## SrLaYAg (P4mm)
PBEsol results
bulk modulus: 31 GPa